DFT results

BiV₆Sb₃ (space group R3m); GGA-PBEsol (remark: doubtful: the cell and its end members may not have kept one structure); mixing enthalpy with respect to R-3m V₃Sb₂ and R-3m V₃Bi₂: 14.70 meV/atom